| Compound | Space group | Case | experimental value | Method | Remark | Result |
|---|---|---|---|---|---|---|
| MnCo | Pmma | - | - | MEAM (force field) | - | average volume per atom 11 Å3/atom |
| KRbGeI4 | Cmcm | - | - | HSE06 | doubtful: the cell and its end members may not have kept one structure | formation energy referenced to the I4/mmm phases of Rb2GeI4 and K2GeI4 0.793 meV atom⁻¹ |
| Ge3As2P | C2/m | two-dimensional (2D) nanosheet, 1 layer thick | - | rVV10 | - | ionization energy 5.5 eV |
| Zr4AsN2S | P-6m2 | (11-20) facet, d_slab = 8.4 Å | - | r2SCAN | - | surface energy per unit area 1.8 J m⁻² |
| Cr3C2 (chrome carbide) | Cmcm | Cu-for-Cr substitution (site 1 of 2), site fraction 1/18 | - | PBEsol | - | energy of substitution 2.2 eV |
| α-Ga2O3 | R-3c | (0001) surface, 6.7 Å film | - | MACE-MPA-0 (machine-learned potential) | - | surface energy per unit area 0.9 J m⁻² |
| Mg2InAl3O8 | C2/m | neutral missing Mg atom, simulation box of 28 atoms | - | PBEsol+SOC | - | total spin moment per cell 2 μB; maximum spin magnetic moment on a single atom 0.398 μB; largest magnitude of the atomic orbital moment μ_L 0.002 μB |
| FrAuI2Cl | I4/mmm | (100) surface, 8.1 Å film | - | r2SCAN | - | ionization energy 6.1 eV |
| Ag5Cu | P4/mmm | neutral Ag self-interstitial, Cu-rich limit, 24-atom supercell | - | PET-OMat-S (machine-learned potential) | - | E_form 1.8 eV |
| TiRh8 | - | slab cut parallel to the (110) plane, ≈11-Å-thick layer, film plane {100} in the underlying cubic frame, outermost Rh exchanged for Pt | - | N12 | - | WF 4.9 eV |
| InGaBP3 | Imm2 | neutral Ga-on-P antisite (next to 2 B), 30-atom cell, from the pure elements | - | PBEsol | - | E_form 0.6 eV |
| MgCN2 (magnesium cyanamide) | R-3m | (11-20) facet, d_slab = 8.2 Å | - | MGGAC | - | theoretical band-gap energy 4.4 eV |
| CsRbPtC2 | P3m1 | (11-20) facet, d_slab = 8.2 Å | - | PBEsol | - | surface energy per unit area 0.3 J m⁻² |
| Cs3Ag3AsP | R3m | - | - | PBEsol | doubtful | conduction-band effective mass 0.43 m0 |
| AuAg3In8 | Pm-3m | (111) facet, d_slab = 3.8 Å | - | r2SCAN | - | WF 4.2 eV |
| TaMo2Se3S3 | Cm | - | - | OFR2 | doubtful: it includes the strain energy of another functional's geometry | formation energy referenced to the Cm phases of TaMo2Se6 and TaMo2S6 1.859 meV atom⁻¹ |
| TaV5Rh2 | P-4m2 | neutral Ta-on-Rh antisite defect, 32-atom supercell, elemental reference states | - | r2SCAN | - | E_form 1.8 eV |
| In2Ga2Se3Te | Pm | sheet, 1 layer | - | vdW-DF | - | cleavage energy E_cl 0.2 J m⁻² |
| In5GaAlP7 | R3m | neutral Al-on-P antisite defect (site 3 of 7), simulation box of 42 atoms | - | HSE06 | doubtful | total spin moment per cell 0.500 μB; maximum spin magnetic moment on a single atom 0.044 μB |
| Ta2O5 | Cmmm | - | Ta2O5 (phase not stated): band gap 4.0 eV | DD-r²SCANH | - | theoretical maximum gap around the Fermi energy 4.346 eV; theoretical energy gap between occupied and unoccupied states 4.346 eV |
| Pt2Cu | Cmcm | (001) facet, d_slab = 3.9 Å | - | HSE06 | doubtful: it includes the strain energy of another functional's geometry | surface energy per unit area 2.0 J m⁻² |
| Hf2PtSe4Te2 | - | neutral Pt-on-Se antisite defect (site 3 of 4) in a sheet, simulation box of 27 atoms | - | LDA | - | EA 5.0 eV |
| CdHgS2 | R3m | (11-20) facet, d_slab = 8.3 Å | - | PBEsol | - | EA 4.6 eV |
| AgHg2InSe4 | Ama2 | - | - | r2SCAN | - | average volume per atom 29 Å3/atom |